DFT results

## clean Cu(111), HfCl4 adsorbed on a full inhibitor layer of butyltrihydroxysilane (bound by Si(nBu)(OH)3 → SiC4H11O3* + ½ H2; 5.4 per nm²), simulation cell cross-section 1.48 nm²
optB88-vdW//r2SCAN+rVV10 results
remark: not checked against measurements; the reference layer relaxed to a lower form
energy change on adsorption of the intact molecule (negative if bound): -0.37 eV

## bare noncrystalline Al2O3, bis(ethylcyclopentadienyl)ruthenium adsorbed on a full inhibitor layer of aniline (bound by aniline → C6H6N* + H*; 2.7 per nm²), less one molecule per cell,, simulation cell cross-section 1.11 nm²
r2SCAN+rVV10 results
remark: not checked against measurements; crowded by its periodic images; one patch of a glass that a learned potential made
energy change on adsorption of the intact molecule (negative if bound): -1.30 eV

## amorphous SiO2 with 4.1×10¹⁴ OH/cm², MoO2Cl2 adsorbed on a full inhibitor layer of (dimethylamino)dimethyl(3,3,3-trifluoropropyl)silane (bound by SiMe2(C2H4CF3)(NMe2) + H* → SiC5H10F3* + C2H7N; 2.1 per nm²), simulation cell cross-section 1.45 nm²
optB88-vdW//r2SCAN+rVV10 results
remark: not checked against measurements; one patch of a glass that a learned potential made; the slab has a lower form
energy change on adsorption of the intact molecule (negative if bound): -0.67 eV

## amorphous HfO2 with 6.7×10¹⁴ OH/cm², tetrakis(dimethylamido)hafnium adsorbed on a full inhibitor layer of 1-octanethiol (bound by OctSH + OH* → C8H17S* + H2O; 4.2 per nm²), less one molecule per cell,, simulation cell cross-section 1.19 nm²
optB88-vdW//r2SCAN+rVV10 results
remark: not checked against measurements; one patch of a glass that a learned potential made
energy change on adsorption of the intact molecule (negative if bound): -1.07 eV